| Compound | Symmetry | Method | G [GPa] | Young's modulus E [GPa] |
|---|---|---|---|---|
| GeSi | I-4m2, #119 | DFT (r2SCAN) | 62 | 150 |
| KZr2N2Se2 | R-3m, #166 | DFT (r2SCAN) | 36 | 94 |
| Be3WN4 | I-42m | r2SCAN+rVV10 | 117 | 292 |
| Zr5Pt2Cu3In3Sn2 | C2, #5 | r2SCAN+rVV10 | 67 | 171 |